formula & case & method & remark & Si-Cl separation at the saddle point (bond formed in the reaction) [Å] & Si-Cl separation at the saddle point (bond broken in the reaction) [Å] & Si-Si distance at the transition state, a bond that the reaction breaks [Å] & lower bound on the magnitude of the transition-state imaginary frequency [cm^-1] \\
\hline
mono-Cl-terminated Si(100)-(2×1) (one Cl bonded to each dimer atom) & etch step (*Si)SiCl3 → *SiCl + SiCl2(g) (SiCl2 leaving; once the site has reacted with 2 Cl2; Ge in place of one of the site's Si neighbours), 1.18 nm² cell & r2SCAN+rVV10 & includes the strain of a crowded layer & 2.21 & 3.08 & 2.83 & 60 \\